Computed values

r2SCAN+rVV10 run on HgCuPCl (C2/m) finished: formation enthalpy = -0.17 eV per atom
AFQMC on cohesion (with the RPA's size correction) run on BiLiO₃ (R3̄) finished: AFQMC atomization energy per atom = 3.75 eV per atom, correlation share of E_coh = 62 %
r²SCAN run on NbHfBa₂Te₆ (P1̄) finished: average volume per atom = 34.9 Å^3/atom
r2SCAN+rVV10 run on Rh₃SbTe₅ (Pnma) finished: formation enthalpy = -0.50 eV per atom
r²SCAN run on CrMo₃ (Pm3̄n) finished: calculated density = 9.48 g/cm3, cohesive energy (E_coh) = 4.93 eV per atom, DOS at the Fermi level = 0.639 per eV per atom
r²SCAN run on SiP₂O₇ (P2₁) finished: net magnetization = 0.00 Bohr magnetons per atom
r²SCAN run on Au₅La₃Si₂ (Cmcm) finished: calculated density = 10.44 g/cm3, energy relative to the most stable decomposition products = 48 meV per atom, cohesive energy (E_coh) = 4.65 eV per atom, DOS at the Fermi level = 0.59 per eV per atom
r²SCAN run on CuBiBaF₇ (P2₁/c) (remark: the magnetic order is undecided) finished: net magnetization = 0.00 Bohr magnetons per atom
r²SCAN run on IrHfPtO₆ (Pm) finished: calculated density = 10.76 g/cm3, energy relative to the most stable decomposition products = 68 meV per atom, cohesive energy (E_coh) = 5.75 eV per atom, DOS at the Fermi level = 0.17 per eV per atom
HSE run on Tl2TeO6 (P321) finished: bulk modulus K at the HSE06 level = 138 GPa, shear modulus calculated with the HSE06 hybrid functional = 45 GPa, Young's modulus E from the HSE06 hybrid functional = 122 GPa
r2SCAN+rVV10 run on TaSc₂FeS₆ (P3̄1m) finished: highest magnetic moment on any atom = 3.06 μB, saturation magnetic polarisation J_s = 0.00 T, unsigned degree of spin polarisation at E_F = 0.00 %, energy advantage of parallel spin alignment over the best alternative arrangement = -20 meV per magnetic atom
r2SCAN+rVV10 run on Sn3MoO6 (P21/c) finished: formation enthalpy = -1.78 eV per atom
HSEsol run on NbRhO₄ (P4̄2₁m) finished: formation enthalpy = -2.07 eV per atom
r²SCAN run on Sc2VN3 (P-3m1) finished: net magnetization = 0.00 Bohr magnetons per atom
r²SCAN run on Fe₁₀V₂Lu (Immm) finished: modulus of rigidity = 77 GPa, tensile modulus = 194 GPa
HSE run on Fe₂PbO₄ (Ama2) finished: highest magnetic moment on any atom = 3.70 μB, saturation magnetic polarisation J_s = 0.00 T
r²SCAN run on YbSr₂Si₃O₉ (C2/c) finished: modulus of rigidity = 45 GPa, tensile modulus = 114 GPa
r2SCAN+U run on Mo₃Al₂ScO₉ (P3̄) finished: theoretical direct band gap = 3.56 eV
r²SCAN run on Ti₈CaNa₇Te₁₆(101̄2) (P3̄m1) finished: surface energy γ = 0.34 J m-2
r2SCAN+U run on Tc₄MoW₃Cu₈O₂₄ (R3̄) finished: average volume per atom = 10.6 Å^3/atom
r²SCAN run on GaCl₃ (R3̄c) finished: calculated density = 3.44 g/cm3, energy relative to the most stable decomposition products = 156 meV per atom, cohesive energy (E_coh) = 2.84 eV per atom; vs measured: GaCl3 (phase not stated): density 2.47 g/cm³ (solid), cohesive energy 2.97 eV per atom (heats of formation)
r²SCAN run on TaMg₂O₄ (Imm2) finished: net magnetization = 0.00 Bohr magnetons per atom
r2SCAN+U run on VCu₃O₃ (P3̄) finished: formation enthalpy = -1.18 eV per atom
r²SCAN run on CoCu₂GeS₄ (I4̄2m) finished: calculated density = 4.43 g/cm3, energy relative to the most stable decomposition products = -7 meV per atom, cohesive energy (E_coh) = 3.97 eV per atom; vs measured: density 4.348 g/cm³ (tetragonal, X-ray density)